Q: What does DFT-PBEsol give for Si (Fd-3m) (under uniaxial tension along [110], all other stress components relaxed)?
A: The Cauchy stress at 1% tensile strain is 1.54 GPa, the Cauchy stress at 2.5% tensile strain is 3.74 GPa, the Cauchy stress at 5% tensile strain is 7.07 GPa, the Cauchy stress at 7.5% tensile strain is 9.88 GPa, the Cauchy stress at 10% tensile strain is 12.2 GPa and the Cauchy stress at 12.5% tensile strain is 14.1 GPa.

Q: What does DFT-PBEsol give for TiN (Fm-3m) (under uniaxial tension along [211], all other stress components relaxed)?
A: The Cauchy stress at 15% tensile strain is 43.0 GPa, the Cauchy stress at 16.2% tensile strain is 43.4 GPa, the Cauchy stress at 17.5% tensile strain is 43.0 GPa, the Cauchy stress at 18.8% tensile strain is 42.4 GPa and the Cauchy stress at 20% tensile strain is 41.2 GPa.

Q: What does DFT-PBEsol give for IrO<sub>2</sub> (P4<sub>2</sub>/mnm) (rutile-type structure, in tension along [100], other stresses relaxed)?
A: The Cauchy stress at 15% tensile strain is 23.4 GPa, the Cauchy stress at 17.5% tensile strain is 29.1 GPa, the Cauchy stress at 20% tensile strain is 35.0 GPa, the Cauchy stress at 22.5% tensile strain is 40.5 GPa, the Cauchy stress at 25% tensile strain is 45.7 GPa and the Cauchy stress at 27.5% tensile strain is 49.4 GPa.

Q: What does DFT-r2SCAN give for CaF<sub>2</sub> (Fm-3m) (cubic fluorite phase, [110] tensile loading, zero lateral and shear stresses) (remark: past the first instability in r2SCAN)?
A: The Cauchy stress at 12.5% tensile strain is 9.84 GPa, the Cauchy stress at 15% tensile strain is 10.9 GPa, the Cauchy stress at 17.5% tensile strain is 11.8 GPa, the Cauchy stress at 20% tensile strain is 12.3 GPa, the Cauchy stress at 22.5% tensile strain is 12.7 GPa and the Cauchy stress at 25% tensile strain is 12.8 GPa.